r2SCAN meta-GGA gives orthorhombic CaTl2O4 [#63] a mean electron mass of 0.21 electron masses.

HSE06 hybrid DFT gives orthorhombic potassium triiodomercurate(II) [#33] a calculated band gap of 2.9 eV.

r2SCAN meta-GGA gives cubic AgIrY2 [#225] a calculated band gap of 0.0 eV.

r2SCAN meta-GGA predicts that cubic InCdRh2 [#225] has an energy of formation of -0.4 eV per atom.